Computed values

At the r²SCAN level, alphaII-VO(PO₄) shows a theoretical density of 3.37 g/cm³, a decomposition energy (negative if stable) of -76 meV per atom and an energy of cohesion of 5.61 eV per atom.
At the HSE06 level, BiAlPoTe₄ [I-4] shows a computed E_gap of 0.88 eV.
According to PBE, Na₂Mn₂S₃ [P2₁/m] has a theoretical density of 2.62 g/cm³, a decomposition energy (negative if stable) of 15 meV per atom and an energy of cohesion of 3.61 eV per atom.
At the r2SCAN+rVV10 level, Ba2IrVS6 [P-3m1] shows a volume of 22.0 A^3/atom.
According to r2SCAN+U, Na5Ni3F18 [P312] has a volume of 12.3 A^3/atom.
According to r2SCAN+rVV10, RbKBr [P-3m1] has a volume of 52.6 A^3/atom.
At the r2SCAN+U+rVV10 level, orthorhombic La₂CoO₄ shows a site magnetic moment (max.) of 2.47 μB, a net magnetization of 0.00 T and a lowest energy among non-FM spin configurations, referenced to FM of -85 meV per magnetic atom. As measured, it has an ordered moment of 2.9 μB (for Co).
According to PBEsol, K2Li2Mg3H10 [I4/mmm] has a volume of 11.2 A^3/atom.
According to r²SCAN, Ag2HgGeTe4 [I-42m] has a computed E_gap of 0.00 eV.
According to r²SCAN, PbHgF8 [P-1] has a theoretical density of 6.29 g/cm³ and an energy of cohesion of 2.52 eV per atom.
At the PBE level, LuAlO₃ [P6₃/mmc] shows a computed minimum direct band gap of 3.76 eV.
According to r2SCANh, wurtzite MnO has a net spin moment of 0.00 Bohr magnetons per atom.